formula	system	functional	remark	zinc-67 quadrupolar coupling C_Q [MHz]
amorphous InGaZnO4	Zn atom (bonded to 4 O; 3.64 Å from the defect) at an O vacancy holding two H (charge 0; as two H on metals; the missing O was bonded to 2 In, 1 Ga and 1 Zn; nearest metals Ga at 2.1 Å, In at 2.2 Å, Zn at 2.3 Å, In at 2.5 Å and Zn at 3.2 Å)	LAK on r2SCAN geometries	such values missed their lab check; a learned potential made the glass	-21.8